Relaxed structures from a DFT study of N at the Σ5 (310)[001] symmetric tilt grain boundary in fcc Au

They can include metastable forms and reference structures, such as a clean host or a free molecule. Learned potentials proposed many of the starting structures, and made any amorphous part.

A periodic cell (Au74N), relaxed in r2SCAN with the first 13 atoms held:
75
Lattice="4.1245 6.5214 0 -4.1245 6.5214 0 0 0 24.7819" pbc="T T T"
Au 1.026 4.708 0.21
Au -3.099 6.746 0.444
Au -0.873 2.308 0.667
Au -1.187 8.827 0.663
Au 1.033 7.198 1.321
Au -1.129 5.269 1.932
Au 3.186 5.262 1.931
Au -1.05 7.106 22.863
Au 3.113 7.107 22.861
Au 1.032 2.493 23.344
Au 1.032 8.75 23.654
Au -1.59 4.627 24.039
Au -0.486 11.145 24.031
Au 1.027 9.784 2.408
Au 1.039 3.192 2.574
Au -1.053 7.783 3.237
Au 3.117 7.783 3.245
Au -3.096 5.836 3.837
Au 1.039 5.823 3.855
Au -1.044 3.878 4.448
Au -1.007 10.396 4.479
Au 1.045 1.918 5.134
Au 1.025 8.453 5.13
Au -1.022 6.454 5.78
Au 3.092 6.472 5.797
Au 1.025 4.499 6.449
Au 1.049 11.029 6.458
Au -1.019 2.595 7.025
Au -1.027 9.09 7.09
Au -3.031 7.124 7.676
Au 0.983 7.118 7.708
Au 3.084 5.112 8.324
Au -0.987 5.151 8.428
Au 1.142 9.714 9.088
Au 1.02 3.219 9.171
Au 3.123 7.679 9.433
Au -1.026 7.858 9.721
Au -3 5.945 10.319
Au 0.944 5.993 10.384
Au -0.781 10.493 10.863
Au -1.047 4.229 11.206
Au 0.459 1.762 11.633
Au 1.648 8.383 11.662
N 2.076 5.217 11.985
Au -1.034 8.309 12.514
Au 0.952 10.648 13.108
Au 0.93 3.976 13.226
Au 3.223 6.34 13.307
Au -1.086 5.885 13.75
Au -3.108 7.9 14.42
Au 1.023 7.855 14.358
Au -1.087 3.293 14.983
Au -1.039 9.859 15.009
Au -3.161 5.298 15.658
Au 1.059 5.304 15.68
Au -1.033 7.226 16.336
Au 3.078 7.235 16.259
Au 1.028 9.204 16.932
Au 1.02 2.692 16.98
Au -1.037 4.628 17.605
Au -1.045 11.152 17.604
Au -3.106 6.58 18.243
Au 1.035 6.604 18.249
Au -1.047 2.025 18.904
Au -1.024 8.539 18.913
Au 1.022 10.444 19.501
Au 1.029 3.971 19.582
Au -0.969 5.918 20.182
Au 3.028 5.923 20.175
Au -3.1 7.914 20.768
Au 1.032 7.872 20.916
Au -1.067 3.283 21.578
Au -0.998 9.801 21.568
Au -3.094 5.34 21.883
Au 1.036 5.236 22.24

A slab (Au74N), relaxed in r2SCAN with the first 13 atoms held:
75
Lattice="4.1245 6.5214 0 -4.1245 6.5214 0 0 0 36.54" pbc="T T F"
Au -1.081 7.122 14.094
Au 3.123 7.103 14.099
Au 1.027 2.547 14.554
Au 1.032 8.751 14.861
Au -1.549 4.609 15.233
Au -0.486 11.129 15.25
Au 1.041 4.746 16.232
Au -3.088 6.739 16.375
Au -0.86 2.296 16.656
Au -1.196 8.816 16.657
Au 1.034 7.236 17.334
Au -1.137 5.313 17.918
Au 3.206 5.315 17.925
Au -1.028 9.863 6.514
Au -3.128 5.247 7.006
Au 1.082 5.248 6.986
Au -1.021 7.149 7.408
Au 3.104 7.116 7.493
Au 0.928 2.509 7.981
Au 1.158 9.037 7.959
Au -1.011 4.511 8.662
Au -1.043 11.127 8.948
Au -3.024 6.586 9.48
Au 0.979 6.618 9.468
Au -1.027 2.011 10.058
Au -1.02 8.552 10.117
Au 1.072 10.417 10.669
Au 1.002 3.956 10.757
Au -0.976 5.897 11.37
Au 3.013 5.927 11.405
Au -3.108 7.906 11.981
Au 1.026 7.86 12.123
Au -1.065 3.266 12.745
Au -1.005 9.804 12.766
Au -3.094 5.32 13.092
Au 1.007 5.262 13.467
Au 1.035 9.822 18.423
Au 1.034 3.224 18.586
Au -1.049 7.828 19.267
Au 3.114 7.831 19.271
Au -3.089 5.886 19.86
Au 1.034 5.865 19.87
Au -1.045 3.933 20.483
Au -1.011 10.457 20.486
Au 1.041 1.976 21.176
Au 1.027 8.516 21.168
Au -1.023 6.532 21.843
Au 3.093 6.531 21.833
Au 1.024 4.587 22.473
Au 1.046 11.106 22.488
Au -1.025 2.639 23.097
Au -1.03 9.159 23.112
Au -3.087 7.205 23.774
Au 1.034 7.206 23.776
Au 3.098 5.218 24.414
Au -1.027 5.229 24.466
Au 1.015 3.295 25.088
Au 1.056 9.814 25.098
Au 3.097 7.875 25.683
Au -1.027 7.823 25.766
Au -3.045 5.927 26.375
Au 0.991 5.924 26.375
Au -1.029 10.358 26.972
Au -1.027 4.16 27.198
Au 0.927 2.005 27.64
Au 1.143 8.523 27.645
Au 3.097 6.423 28.142
Au 1.324 4.462 29.092
Au 0.745 10.984 29.091
Au -1.027 8.683 29.451
Au -1.028 5.916 29.55
Au -1.028 3.119 29.832
Au -3.352 7.189 30.185
Au 1.298 7.185 30.189
N 3.098 7.885 30.854

A slab (Au74N), relaxed in r2SCAN with the first 13 atoms held:
75
Lattice="4.1245 6.5214 0 -4.1245 6.5214 0 0 0 36.54" pbc="T T F"
Au -1.081 7.122 14.094
Au 3.123 7.103 14.099
Au 1.027 2.547 14.554
Au 1.032 8.751 14.861
Au -1.549 4.609 15.233
Au -0.486 11.129 15.25
Au 1.041 4.746 16.232
Au -3.088 6.739 16.375
Au -0.86 2.296 16.656
Au -1.196 8.816 16.657
Au 1.034 7.236 17.334
Au -1.137 5.313 17.918
Au 3.206 5.315 17.925
Au -1.03 9.869 6.514
Au -3.131 5.251 7.006
Au 1.08 5.252 6.985
Au -1.023 7.153 7.41
Au 3.102 7.12 7.489
Au 0.927 2.512 7.981
Au 1.154 9.039 7.961
Au -1.012 4.512 8.66
Au -1.046 11.132 8.948
Au -3.026 6.59 9.48
Au 0.98 6.621 9.468
Au -1.028 2.011 10.056
Au -1.021 8.556 10.118
Au 1.072 10.419 10.667
Au 1.002 3.957 10.758
Au -0.976 5.899 11.367
Au 3.012 5.928 11.407
Au -3.107 7.905 11.981
Au 1.024 7.862 12.123
Au -1.065 3.266 12.743
Au -1.005 9.805 12.768
Au -3.094 5.319 13.091
Au 1.008 5.261 13.466
Au 1.033 9.822 18.423
Au 1.035 3.224 18.584
Au -1.044 7.827 19.271
Au 3.118 7.832 19.274
Au -3.087 5.889 19.86
Au 1.037 5.866 19.871
Au -1.043 3.933 20.48
Au -1.01 10.459 20.484
Au 1.048 1.983 21.176
Au 1.036 8.517 21.169
Au -1.02 6.528 21.843
Au 3.1 6.533 21.837
Au 1.032 4.588 22.478
Au 1.044 11.105 22.483
Au -1.013 2.646 23.107
Au -1.022 9.164 23.114
Au -3.079 7.214 23.773
Au 1.039 7.221 23.765
Au 3.109 5.215 24.423
Au -1.03 5.231 24.451
Au 1.038 3.285 25.108
Au 1.065 9.819 25.107
Au 3.108 7.881 25.688
Au -1.014 7.817 25.782
Au 1.01 5.914 26.326
Au -3.042 5.931 26.374
Au -1.019 10.346 27.025
Au -1.011 4.173 27.16
Au 1.108 8.503 27.645
Au 0.972 1.963 27.666
Au 3.081 6.392 28.12
Au 1.194 4.46 29.059
Au 0.816 10.997 29.082
Au -0.97 8.858 29.562
Au -1.058 2.913 29.68
Au -1.003 5.773 29.971
Au 1.486 7.181 30.14
Au 0.41 0.662 30.255
N -1.805 7.457 30.788

A slab (Au74N), relaxed in r2SCAN with the first 13 atoms held:
75
Lattice="4.1245 6.5214 0 -4.1245 6.5214 0 0 0 36.54" pbc="T T F"
Au -1.081 7.122 14.094
Au 3.123 7.103 14.099
Au 1.027 2.547 14.554
Au 1.032 8.751 14.861
Au -1.549 4.609 15.233
Au -0.486 11.129 15.25
Au 1.041 4.746 16.232
Au -3.088 6.739 16.375
Au -0.86 2.296 16.656
Au -1.196 8.816 16.657
Au 1.034 7.236 17.334
Au -1.137 5.313 17.918
Au 3.206 5.315 17.925
N 1.306 3.633 5.988
Au -0.876 10 6.483
Au 0.721 5.37 6.802
Au -3.017 5.304 7.039
Au 0.64 2.331 7.422
Au 2.932 6.902 7.45
Au -1.039 7.322 7.46
Au 1.231 9.074 7.908
Au -1.009 4.515 8.775
Au -0.988 11.098 8.993
Au 0.96 6.598 9.432
Au -3.062 6.731 9.422
Au -1.013 1.981 10.014
Au -1.002 8.566 10.148
Au 1.009 3.949 10.737
Au 1.109 10.38 10.712
Au -1.002 5.912 11.345
Au 3.008 5.933 11.4
Au -3.109 7.911 11.984
Au 1.026 7.832 12.145
Au -1.055 3.266 12.741
Au -1.005 9.82 12.763
Au -3.097 5.332 13.094
Au 0.996 5.258 13.467
Au 1.037 9.825 18.416
Au 1.035 3.223 18.585
Au -1.046 7.828 19.271
Au 3.115 7.831 19.271
Au -3.088 5.887 19.864
Au 1.033 5.869 19.87
Au -1.043 3.933 20.48
Au -1.01 10.459 20.483
Au 1.04 1.981 21.176
Au 1.032 8.519 21.17
Au 3.093 6.538 21.836
Au -1.023 6.535 21.851
Au 1.023 4.6 22.469
Au 1.049 11.116 22.484
Au -1.024 2.653 23.101
Au -1.031 9.169 23.106
Au -3.084 7.22 23.778
Au 1.031 7.222 23.782
Au 3.1 5.228 24.409
Au -1.028 5.258 24.48
Au 1.018 3.31 25.073
Au 1.054 9.828 25.086
Au 3.096 7.864 25.692
Au -1.027 7.83 25.789
Au -3.084 5.932 26.399
Au 1.029 5.928 26.399
Au -1.03 10.426 26.999
Au -1.027 4.196 27.154
Au 0.965 2.026 27.585
Au 1.102 8.543 27.591
Au 3.095 6.437 28.269
Au 1.269 4.412 29.137
Au 0.799 10.937 29.132
Au -1.028 8.752 29.479
Au -1.029 2.751 29.601
Au -1.028 5.731 29.76
Au -3.259 7.23 30.049
Au 1.204 7.229 30.054

A slab (Au74N), relaxed in r2SCAN with the first 13 atoms held:
75
Lattice="4.1245 6.5214 0 -4.1245 6.5214 0 0 0 36.54" pbc="T T F"
Au -1.081 7.122 14.094
Au 3.123 7.103 14.099
Au 1.027 2.547 14.554
Au 1.032 8.751 14.861
Au -1.549 4.609 15.233
Au -0.486 11.129 15.25
Au 1.041 4.746 16.232
Au -3.088 6.739 16.375
Au -0.86 2.296 16.656
Au -1.196 8.816 16.657
Au 1.034 7.236 17.334
Au -1.137 5.313 17.918
Au 3.206 5.315 17.925
Au -1.035 9.869 6.51
Au -3.134 5.253 7.006
Au 1.075 5.255 6.982
Au -1.027 7.154 7.409
Au 3.098 7.123 7.492
Au 0.924 2.515 7.982
Au 1.148 9.042 7.962
Au -1.016 4.515 8.661
Au -1.05 11.13 8.944
Au -3.031 6.592 9.479
Au 0.976 6.621 9.468
Au -1.032 2.015 10.057
Au -1.023 8.556 10.118
Au 1.067 10.422 10.667
Au 0.999 3.96 10.758
Au -0.979 5.901 11.369
Au 3.012 5.929 11.404
Au -3.112 7.907 11.981
Au 1.025 7.862 12.123
Au -1.065 3.268 12.744
Au -1.005 9.804 12.766
Au -3.095 5.319 13.09
Au 1.009 5.262 13.466
Au 1.038 9.82 18.428
Au 1.039 3.226 18.588
Au -1.043 7.832 19.267
Au 3.118 7.835 19.272
Au -3.086 5.889 19.857
Au 1.041 5.868 19.872
Au -1.038 3.934 20.479
Au -0.999 10.453 20.484
Au 1.045 1.972 21.181
Au 1.041 8.504 21.186
Au -1.019 6.538 21.835
Au 3.103 6.521 21.836
Au 1.036 4.585 22.466
Au 1.055 11.1 22.484
Au -1.008 2.639 23.109
Au -1.021 9.167 23.105
Au -3.087 7.197 23.78
Au 1.065 7.193 23.794
Au -1.025 5.246 24.429
Au 3.123 5.229 24.437
Au 1.055 3.313 25.077
Au 1.085 9.783 25.085
Au -1.012 7.83 25.725
Au 3.162 7.823 25.739
Au -3.037 5.924 26.448
Au 0.94 5.985 26.403
Au -0.923 10.344 26.971
Au -1.012 4.03 27.052
Au 1.042 1.958 27.617
Au 1.243 8.474 27.673
N 2.059 5.266 28.037
Au 3.33 6.651 28.863
Au 0.935 11.008 28.963
Au 0.79 4.27 29.333
Au -0.918 8.837 29.413
Au -1.329 2.867 30.086
Au -1.284 5.975 30.116
Au 1.081 7.249 30.283
Au -3.205 7.906 30.454
